Computed values

ωB97M-V/SMD//B3LYP-D4 with 12 explicit outer waters predicts that [Au(C₂H₈N₂)(H₂O)₂]3+ = [Au(C₂H₈N₂)(OH)(H₂O)]2+ + H+ (aqueous) (ligand, in any protonation state: ethylenediamine) (remark: this method missed its lab check; the method's mean absolute error on like measurements is 1.6 log units) has a pKa (25 °C) of -1.2 and a ΔrG° at 25 °C of -6.6 kJ/mol.
r2SCAN+rVV10 predicts that the reaction N2H4 → NHNH2* + H* (dissociative adsorption) on bare Pd(111) facet (1.05 nm² simulation cell) (remark: r2SCAN+rVV10's magnetism here may be an artefact) has a R(H-N) in the transition-state geometry, bond broken of 1.61 Å and a lower bound on the size of the imaginary frequency along the reaction coordinate at the TS of 779 cm⁻¹.
ωB97M-V/C-PCM//B3LYP-D4 gives cleavage of B-O in BF₂-OSi(OH)₃ (cluster model for borosilicate glass) by 2 × HF, in water (3 additional explicit water molecules, 1 M preassociated etchant, associative pathway) (remark: this method missed its lab check) a free energy of the pre-reaction complex with respect to the isolated reactants at 25 °C of 17.8 kJ/mol, a ΔG‡(TS1) relative to separated reactants (B–F formation + 3 H transfers, 25 °C) of 26.8 kJ/mol, a Gibbs energy change from the separated reactants to the first intermediate (adduct) at 25 °C of -29.1 kJ/mol, a ΔG(separated reactants → adduct Int2) at 25 °C of -14.7 kJ/mol and a Gibbs free energy of the product complex relative to the separated reactants at 25 °C of -45.8 kJ/mol.
HSE06 hybrid DFT gives C on Si's site next to F on C's site in 4H-SiC (P63mc) (4H polytype, charge 0, spin 1/2, on the hexagonal site of Si and the quasi-cubic site of C, about Cs symmetry, nucleus: Si with 4 C at 1.88 to 1.91 Å, 2.8 Å from the atom with the most spin, mean of 2 alike) (remark: the isotropic part lacks core polarization) a ²⁹Si Fermi contact term of -22.8 MHz and an anisotropic ²⁹Si hyperfine constant b (A∥ = a + 2b) of -1.91 MHz.
HISS predicts that the NH-decorated oxygen vacancy close to the a-SiO₂/a-InGaZnO₄ interface in model 2 (in the amorphous InGaZnO₄, 2.3 Å away from interface 1) (remark: one site in one model; shallow levels aren't counted; the passivant doesn't stay bonded at the defect; the defect moves or rebonds away from this site; includes a wider rearrangement of the stack; a more oxidized form may be more stable) has a stable charge state at the VBM of amorphous InGaZnO₄ of 6 e.
r2SCAN+rVV10 predicts that a Pca2_1 Hf₀.₅Zr₀.₅O₂ (001) slab in vacuum (8 cation layers) (polar axis ∥ c, alternating Hf/Zr planes, relaxed in-plane cell, as-cut areas, clean, +/− faces from as-cut P) (remark: not checked against measurements; the film left that phase as it relaxed, and what it became depends on the search) has an algebraically smaller principal in-plane strain from the bulk lattice, tensile positive of -3.23 %, a larger principal in-plane strain with respect to bulk, tensile positive of 2.08 % and an in-plane lattice relaxation energy, positive for a gain of 30.8 meV per cation.
HSE06 on r2SCAN geometries gives an O atom (bonded to 3 In at 2.09 to 2.14 Å) in amorphous In-Zn-O with In:Zn = 5:1 (quenched sample no. 5, free of defects) (remark: such values missed their lab check; a learned potential made the glass) an oxygen-17 quadrupolar coupling C_Q of 4.96 MHz.
HSE06-D3(BJ)//r2SCAN+rVV10 with a ωB97M-V cluster correction gives the etch step (*O)SiF3 + *Si-F → *O-*Si + SiF4(g) (SiF4 leaving, with a neighbour's F; once the site has reacted with 2 HF) on a-SiO₂ with 4.1 F atoms/nm² (at the Si atom initially coordinated to three F at 1.56, 1.57 and 1.57 Å and one O at 1.60 Å, breaking the 1.60 Å bond, 1.45 nm² supercell) (remark: r2SCAN+rVV10 missed its lab check on desorption; one patch of a glass that a learned potential made; one site of one small amorphous model; the surface is metastable, as it has a lower form) a rxn energy (to sep. products) of 2.61 eV and an energy required to desorb the volatile reaction product of 0.48 eV.
RPBE//rev-vdW-DF2 predicts that the transfer of one hydrogen atom from Co(CH₂CHCH₂)(CO)₃* to the surface, leaving Co(CH₂CHCH)(CO)₃*, on CoSi(100) (Co/Si-terminated, 5.1 preadsorbed CH₃/nm²) (periodic surface cell of 1.56 square nanometres) (remark: the reactant is unbound in this method, so this means little) has an Ea from the adsorbed reactant of 0.66 eV.
GGA-PBEsol gives Sn/Au(100), single adatom at a close-packed step (remark: the same calculation in r2SCAN+rVV10 missed its lab check on barriers) a diffusion barrier for hops on the terrace above the step of 0.763 eV, an energy barrier for hops parallel to the step, at its lower edge of 0.409 eV, a barrier for adatom descent by rolling over the step edge, from the upper-edge site of 0.947 eV, an Ehrlich–Schwöbel barrier via hopping (saddle-point energy at the step minus that on the terrace) of 0.180 eV, an activation energy for step descent via the exchange mechanism, starting at the upper edge of 0.661 eV and an excess energy of the exchange-descent transition state over the terrace-diffusion transition state of -0.106 eV.
r2SCAN meta-GGA gives the Si-Si pair (Si_{Hf}–Si_{Hf}) in zircon-type hafnium(IV) silicate (charge +3, C1 symmetry, local vibrational mode: the 2nd highest of 4 found about its light atoms, in a phonon gap) (remark: its lab check passed, but had no case like this; further local modes may be missing) an ω_harm of 747 cm⁻¹ and a mode wavenumber in the harmonic approximation when both Si atoms in the defect are ³⁰Si rather than ²⁸Si of 742 cm⁻¹.
DFT-LDA predicts that polar orthorhombic HfO₂ (space group Pca2_1) with 9.38% of the cations replaced by Ga and 9.38% by V (fully relaxed, single Hf₂₆Ga₃V₃O₆₄ SQS) (remark: not checked against measurements) has an average high-frequency dielectric constant ε∞ of 5.60.
r2SCAN meta-GGA predicts that B on Si's site with added H near the interface of pseudomorphic Si0.75Ge0.25 on Si(001) (0.7 Å from interface 1 on the Si side) (remark: one site in one model; shallow levels aren't counted) has an equilibrium defect charge state across the full band gap of Si₀.₇₅Ge₀.₂₅ of 0.00 e.
DFT-LDA gives Sr/Zr co-substituted GaN in the layered hexagonal phase, kept flat, with cation-site fractions of 12.5% and 12.5%, respectively (fully relaxed, single Ga₃₆Sr₆Zr₆N₄₈ SQS) (remark: not checked against measurements) an energy relative to the wurtzite phase of 308.6 meV per formula unit.
RPBE on r2SCAN+rVV10 geometries predicts that a T-phase (P4mm) PbTiO₃ (001) layer between two grounded Ag (001) contacts (film of 16 cation planes, TiO₂ (bottom) and PbO (top) terminations, fcc Ag electrodes coherently strained to the film, sharp interfaces, monodomain, spontaneously switched from P down to P up) (remark: not checked against measurements; the electrode is strained by up to 5.0%; sensitive to the k-mesh; a band edge is near the Fermi level in r2SCAN+rVV10, so carriers may spill into the film) has a normal component of the electric field within the film (negative if directed against the polarisation) of -2.8 MV/cm.
HSE06 on r2SCAN+rVV10 geometries gives the P21/c monoclinic phase of Hf₀.₅Zr₀.₅O₂ with Al dopants on 6.25% of cation sites and P co-dopants on 6.25% (fully relaxed, single Hf₁₄Zr₁₄Al₂P₂O₆₄ SQS) (remark: not checked against measurements; a more distorted form of the stress-free monoclinic phase is lower) a ΔE_HOMO relative to the polar Pca2_1 phase, aligned at the anions of -0.07 eV and a conduction band minimum relative to that of the polar Pca21 phase (aligned at the anions) of -0.10 eV.
optB88-vdW//rev-vdW-DF2 predicts that an adlayer of Me-amd on Al/Cu-terminated θ-CuAl2(101) (1.88 nm² cell, Me-amd: N,N'-dimethylacetamidinate) (remark: not checked against measurements; the surface itself rearranges; may be far too high, as forms that rebuild the surface were set aside) has an average formation energy per adsorbate at a coverage of 4.8 nm⁻², relative to gas-phase CH₄, NH₃ and H₂ of 3.97 eV.
HSE06 on r2SCAN+rVV10 geometries predicts that Pca2₁ Hf₀.₅Zr₀.₅O₂ with 6.25% Er on cation sites, compensated by vacancies on 1.56% of O sites ((001) film, -2% biaxial strain, Hf₁₅Zr₁₅Er₂O₆₃ SQS cell, homogeneous polarization switching via Pbcm with O crossing the cation planes) (remark: 4f levels left out) has a calculated electronic band gap (at the transition state) of 4.66 eV.
HSE06 ΔSCF predicts that a Ga atom (bonded to 3 N at 1.93 to 1.95 Å and 1 O at 1.94 Å; bonded to the added O; 1.6 Å into the Al0.25Ga0.75N from the interface at the N face (000-1) of Al0.25Ga0.75N) at an N dangling bond (backed by two Ga and one Al) with O in place of the N (charge 0; 1.2 Å into the Al0.25Ga0.75N from the interface at the N face (000-1) of Al0.25Ga0.75N) in a stack of Al₂O₃ layer on the (0001) surface of Al₀.₂₅Ga₀.₇₅N (remark: atoms' shifts narrowly missed their lab check; one small model of the interface; the glass has partly ordered) has a Ga 2p core-level shift relative to the mean binding energy inside defect-free Al₀.₂₅Ga₀.₇₅N of 0.36 eV.
HSE06 (relaxed in HSE06) + transition-state theory with r2SCAN prefactors predicts that interstitial H in amorphous In-Ga-Zn oxide (In:Ga:Zn = 2:1:1) (171-atom sample no. 3) (remark: a learned potential made the glass; the activation energy is too high, to judge by measurements) has an activation energy of the defect diffusion coefficient, charge +1, 100–400 °C of 1.28 eV and a log D0 (base 10, D0 in cm²/s) from the Arrhenius relation D = D0 exp(-Ea/kT), q = +1, 100 to 400 °C of -0.6.
HSE06 hybrid DFT predicts that interstitial oxygen near the interface between amorphous Al₂O₃ and the underlying amorphous InGa₃Zn₂O₈ (2.4 Å from interface 1 in a-Al₂O₃, coordinated by 3 Al and 1 O in the 0 charge state and by 4 Al in the -2 charge state) (remark: one site in one model; a metastable level; this method missed its lab check) has a (0/-1) charge transition level above the a-InGa₃Zn₂O₈ VBM of 2.64 eV, a depth of the (0/-1) defect level below the conduction band edge of amorphous InGa₃Zn₂O₈ of 0.22 eV, a (0/-1) charge transition level above the a-Al₂O₃ VBM of 2.33 eV, a depth of the (0/-1) defect level below the conduction band edge of amorphous Al₂O₃ of 3.10 eV, a (-1/-2) charge transition level above the a-InGa₃Zn₂O₈ VBM of 2.07 eV and a depth of the (-1/-2) defect level below the conduction band edge of amorphous InGa₃Zn₂O₈ of 0.79 eV.
GGA-PBEsol predicts that the band of the C-C stretch of CH bonded to two C and Ru (mixed with the bend of CH bonded to two C and Ru; the 2nd highest in wavenumber of 4 such; 2 modes per cell) at the reacting site after the step RuCp2 → Ru(C5H5)* + C5H5* on Ru(0001) with 0.25 ML of O in hcp hollows, (2×2) (slab model with a cell area of 1.0 nm²) (remark: such values missed their lab check in r2SCAN+rVV10; the product may have lower forms) has an intensity-weighted harmonic frequency ΣI_iω_i/ΣI_i of 1285 cm⁻¹.
HSE06 on r2SCAN geometries gives an O atom (bonded to 2 Ga and 2 Zn; 2.99 Å from the defect) at an O vacancy with one H 2.1 Å away (charge -1; as H on metal; the missing O was bonded to 1 In, 1 Ga and 1 Zn; the metals nearest to the vacant site are Zn at 1.5 Å, Ga at 1.6 Å, In at 2.4 Å, Ga at 3.1 Å and Zn at 3.3 Å) in In-Ga-Zn oxide (amorphous, 1:3:2 metal atomic ratio) (remark: such values missed their lab check; a learned potential made the glass; the structure isn't a minimum in HSE06; metals trap two of the electrons, and in HSE06 such forms are almost never as stable as charge +1) an oxygen-17 quadrupolar coupling C_Q of -1.82 MHz.
rev-vdW-DF2 gives the reaction Ni(tmeda)Cl2* → Ni(tmeda)Cl* + Cl* on Al/Ni-terminated NiAl(110) precovered with 21.9 Ni per nm² (1.64 nm² cell, tmeda: tetramethylethylenediamine) (remark: further bonds break past the saddle) a Ni-Cl separation at the saddle point for the dissociating bond of 2.72 Å, a magnitude of the imaginary vibrational wavenumber at the saddle point, slab kept rigid of 27 cm⁻¹, a net Bader charge of the adsorbate at the transition state of -0.17 e and a ZPE correction to the forward barrier of -0.03 eV.
r2SCAN meta-GGA predicts that a Zn atom (bonded to 4 O; 3.43 Å from the defect) at interstitial H (charge +1; as a hydroxyl; nearest metals Zn at 2.2 Å, Ga at 2.5 Å, Zn at 2.5 Å, Zn at 2.9 Å and Ga at 3.0 Å) in amorphous Ga-Zn oxide (Ga:Zn = 1:2) (remark: not checked against measurements; a learned potential made the glass; without the cell's charged background, about 0.2 eV higher per unit of positive charge; with the core hole its sign may differ) has a Zn 1s BE shift (initial state only) vs. mean Zn BE of the defect-free film of 0.36 eV and an initial-state chemical shift of the Zn 1s XPS binding energy from the same atom's defect-free value of 0.13 eV.
r2SCAN meta-GGA predicts that the Zn-Zr pair (Zn_{Ga}–Zr_{Ga}) in β-gallium sesquioxide (C2/m, no. 12) (ground-state configuration in each charge state) (remark: not checked against measurements) has an Ω_rel for q = +1 with EF at the valence-band maximum of 11.1 Å3 and a ΔV_rel (q = +1, EF = EC) of 18.4 Å3.
harmonic transition-state theory on r2SCAN+rVV10//rev-vdW-DF2 predicts that AlH(CH₃)₂(ads) → Al(CH₃)₂(ads) + H(ads) on Al-terminated Al₃Ta(110), CH₃-precovered at 8.6 nm⁻² (periodic surface cell of 1.4 square nanometres) (remark: the same calculation in rev-vdW-DF2 missed its lab check on clean surfaces' barriers; an adsorbed state may be short-lived; the layer has a lower arrangement that the search missed; the layer rearranges into a higher form than its reference, and a lower one may exist) has a log10 kf(200 °C) in s⁻¹ of -3.4, a log10 kf(300 °C) in s⁻¹ of -1.0 and a log10 kf(400 °C) in s⁻¹ of 0.7.
rev-vdW-DF2 predicts that the van der Waals bilayer of monolayer GaSe-type InS on polar monolayer α-In₂Se₃-type Ga₂Se₃ (1×1 on 1×1 supercell, polar layer strained to match, its dipole pointing toward the GaSe-type InS on its fourfold side) (remark: not checked against measurements) has an electrostatic potential step ΔV (upper minus lower vacuum) of 0.980 V.
DFT-LDA predicts that polar orthorhombic (Pca21) HfO2 with Y on 6.25% of the cation sites and Nb on 6.25% of the cation sites (clamped to the polar phase's (001) plane at -2% biaxial strain, in its own lowest orientation, one quasi-random Hf28Y2Nb2O64 cell) (remark: not checked against measurements) has a relative energy (polar Pca2_1 film = 0) of -23.9 meV per formula unit.
PW6B95-D3(BJ)//ωB97X-D3(BJ) predicts that the gas-phase silylation RuF5 + SiHCl3 → Ru(SiCl3)F4 + HF (remark: not checked against measurements; a far lower saddle may exist) has a transition-state enthalpy relative to the free reactants at 298 K for the quartet pathway of 66.1 kJ/mol.
rev-vdW-DF2 gives the reaction TiCpCl3* + SiH3* → TiCpCl2* + SiH3Cl* on Si-terminated C49-TiSi2(021) (axes a < c < b) (remark: this method puts whole depositions too far uphill; an adsorbed state has a lower form, perhaps behind a barrier; the surface itself rearranges) a reaction energy for separately adsorbed reactants and products of -0.65 eV.
r2SCAN meta-GGA gives a freestanding 0.79-nm-diameter nanowire oriented along the [110] direction of Al₃Zr (zirconium trialuminide) (I4/mmm, no. 139) (D0₂₃-type, 16 atoms per period along the axis, Al₁₂Zr₄, T = 300 K, I ∥ wire axis) (remark: not checked against measurements; magnetic here, unlike the bulk, perhaps spuriously; another spin state competes) a G_ball of 2.49 G₀, a ballistic electrical conductance divided by cross-section area of 0.397 ×10¹⁵ S/m², a ballistic conductance per area normalized to the bulk value of 0.923, a fraction of bulk conductivity at the same constant scattering time of 0.423 and a G↑/(G↑ + G↓) in the ballistic limit (↑ = majority spin) of 57 %.